HfS3(001) deposited on Ca4Sb2O(001) was studied in r2SCAN+rVV10 with HSE06 band edges, where its ΔEv (film relative to the substrate) equals -1.52 eV and its ΔEc (film relative to the substrate) equals -0.950 eV.
a GdAlO3(001)/Si(110) junction was studied in r2SCAN+rVV10, where its interfacial work of separation equals 2.18 J m-2, its shortest nearest-neighbour distance across the interface equals 1.77 angstrom and its interface dipole potential equals -2.48 eV.
Within r2SCAN+rVV10 with HSE06 band edges, Ti2O(0001) deposited on SrMg2As2(10-11), fit 3 (remark: this method failed a lab check: a barrier's change between two metals on one substrate) is found to have an n-type barrier height of 0.0966 eV and a p-type barrier height of 1.76 eV.
a GaS(0001)/hexagonal MoTe2(0001) junction, fit 2 was studied in r2SCAN+rVV10, where its interfacial work of separation equals 0.248 J m-2, its shortest nearest-neighbour distance across the interface equals 3.67 angstrom and its interface dipole potential equals -0.0297 eV.
CuNbTe2 in P63mc was studied in DFT (r2SCAN), where its net spin moment equals 0.00 μ_B/atom.
PtSe2(0001) deposited on Ca3AsN(110) was studied in r2SCAN+rVV10 with HSE06 band edges (remark: this method failed a lab check: a barrier's change between two metals on one substrate), where its n-type barrier height equals 1.55 eV and its p-type barrier height equals 0.0780 eV.
P4/mmm TiAlN2(001) [rock salt (100)] on F-43m AlP(110) was studied in r2SCAN+rVV10, where its shortest nearest-neighbour distance across the interface equals 1.98 angstrom and its interface dipole potential equals -2.98 eV.
a Tl contact to BeTe(110) was studied in DFT (r2SCAN), where its interface energy E_int equals 0.189 J m-2.